When the band of the bend of OH bonded to Si (mixed with the Si-O stretch of OH bonded to Si; motion of the slab's own bonds; one mode per cell) at the reacting site after the step O-H* + HfCl4 → O-HfCl3* + HCl on Si(100)-(2×1), with one OH and one H on each dimer, and every OH on the same side of the row (1.2 nm² cell) is calculated with DFT (PBEsol) (remark: not checked against measurements; the product may have lower forms; rough, from few k-points), the sum of the two in-plane components of the infrared intensity per cell is 73 km/mol. We ran rev-vdW-DF2 on the band of the umbrella of CH3 bonded to C (2 modes per cell) at the reacting site after the step O-SiMe3* + AlMe2(OiPr) → O-AlMe(OiPr)* + SiMe4 (earlier: SiMe3(NMe2) binds at O-H and loses NMe2 as HNMe2) on hydroxylated α-cristobalite SiO$_2$(101) (single silanols, 4.9 OH/nm²) (1.6 nm² cell) (remark: not checked against measurements; the product may have lower forms) and found that its IR intensity per cell with the field normal to the surface is 11 km/mol. When the band of the symmetric Ru-C stretch of CH bonded to two C and Ru (mixed with the skeletal bend at Ru bonded to five C and N; one mode per cell) at the reacting site after the step N-H* + Ru(EtCp)(dmpd) → N-Ru(EtCp)* + Hdmpd (dmpd = 2,4-dimethylpentadienyl) on β-Si3N4(0001) with 6.0 NH2 and 6.0 NH per nm² (1.5 nm² cell) is calculated with rev-vdW-DF2 (remark: not checked against measurements; the product may have lower forms; less sure, as it couples to atoms that were held), the IR intensity per cell with the field normal to the surface is 0.4 km/mol. When the band of the symmetric Mo-O stretch of O bonded to Mo (one mode per cell) at the reacting site after the step O-H* + MoO2Cl2 → O-MoO2Cl* + HCl on amorphous InGaZnO$_4$ slab bearing 6.9 OH per square nanometer of surface (1.2 nm² cell) is calculated with rev-vdW-DF2 (remark: not checked against measurements; one small patch, and a learned potential made the glass; the product may have lower forms), the IR intensity per cell with the field normal to the surface is 28 km/mol. We ran rev-vdW-DF2 on the band of the rock of CH3 bonded to O (2 modes per cell) at the reacting site before the step OMe* → O* + CH3* (earlier: OMe is adsorbed alone) on bare molybdenum (110) substrate (1.1 nm² cell) (remark: not checked against measurements) and found that its IR intensity per cell with the field normal to the surface is 0.1 km/mol. We ran r²SCAN+rVV10 on the band of the torsion of CH3 bonded to three Ru (2 modes per cell) at the reacting site before the step AlMe2* → AlMe* + Me* (earlier: AlMe3 monomer dissociates at its bond to Me) on bare Ru(0001) (1.0 nm² cell) (remark: not checked against measurements; one Me had left the Al atom beforehand, which the equation doesn't show; other bonds also changed, which the equation doesn't show) and found that its IR intensity per cell with the field normal to the surface is 0.0 km/mol. We ran rev-vdW-DF2 on the band of the antisymmetric Ru-O stretch of O bonded to three Cu and Ru (mixed with the symmetric Cu-O stretch of O bonded to three Cu; antisymmetric Cu-O stretch of O bonded to three Cu and Ru; one mode per cell) at the reacting site after the step RuO4 → RuO3* + O* on bare copper (111) substrate (0.9 nm² cell) (remark: not checked against measurements; the product may have lower forms) and found that its IR intensity per cell with the field normal to the surface is 0.2 km/mol. We ran r²SCAN+rVV10 on the band of the bend of OH bonded to two Hf (mixed with the bend of CH bonded to two C and Hf; one mode per cell) at the reacting site after the step O-H* + HfCp2Cl2 → O-Hf(C5H5)2Cl* + HCl on hydroxylated monoclinic HfO$_2$(-111) with terminal and bridging OH densities of 2.3 and 2.3 nm⁻² respectively (1.3 nm² cell) (remark: not checked against measurements; the product may have lower forms) and found that its IR intensity per cell with the field normal to the surface is 1.5 km/mol. When the band of the C-C stretch of CH2 bonded to C and Ir (one mode per cell) at the reacting site after the step Ru(EtCp)2 → C14H17Ru* + H* (Ru(EtCp)2 dissociates at a C-H bond of an ethyl's CH3) on Ir(111), with a quarter layer of O in fcc hollows (2×2) (1.0 nm² cell) is calculated with DFT (PBEsol) (remark: not checked against measurements; the product may have lower forms), the IR intensity per cell with the field normal to the surface is 0.3 km/mol.